Simulation summary

compound & case & functional & remark & binding energy of the W 4f7/2 photoemission line (zero at the Fermi level, calibrated using one measured line) [eV] & W 4f7/2 core-level shift with respect to the substrate line [eV] & W 4f7/2 CLS in the initial-state approximation, relative to the substrate peak [eV] & screening component of the substrate-referenced tungsten 4f7/2 binding-energy shift [eV] \\
\hline
W(110) (clean surface) & surface W atom (bonded to H and 10 W, and to N and Zr of the adsorbate; level with the adsorbate-free surface's top heavy atom) beside reacted Zr(NMe2)4 (split into C8H23N4Zr (on W) and H (on W)), adsorbate coverage of 0.88 per nm² & r2SCAN ΔSCF on r2SCAN+rVV10 geometries & its lab check passed, but had no case like this; other products may be lower & 31.27 & -0.12 & -0.02 & -0.10 \\